Computed values

compound & space group & system & method & cell volume per atom [Å^3/atom] \\
\hline
La2Ge2S3OCl2 & Pm & - & MACE-MPA-0 (machine-learned potential) & 30.5 \\
Ba4Cd & I4/m & - & DFT-r2SCAN & 53.8 \\
CsBiS2 & R-3m & - & DFT-PBEsol & 29.6 \\
ZrAgGa2 & P4/mmm, no. 123 & under 6 GPa & DFT-r2SCAN & 16.7 \\
Sr4AsI5 & C2/m, no. 12 & - & DFT-r2SCAN & 42.5 \\
BaSrGa2Al2 & P4mm, no. 99 & - & DFT (LDA) & 24.9 \\
Li4AgCl5 & R3m, no. 160 & uniaxially strained by +1% along [1-100] & PET-MAD-S 1.6 (machine-learned potential) & 21.7 \\
Zr2Sn & P63/mmc, no. 194 & - & MS0 & 21.8 \\
KLi2AsS4 & I-42m & - & DFT-r2SCAN & 22.4 \\
Li2PbI4 & C2/m, no. 12 & - & DFT-r2SCAN & 38.4 \\
TaOBr2I & C2/m, no. 12 & - & SevenNet-l3i5+D3(BJ) (machine-learned potential) & 27.3 \\
HgGaAlS3Se & P1, no. 1 & -2% equibiaxial strain in (010) & DFT-PBEsol & 22.4 \\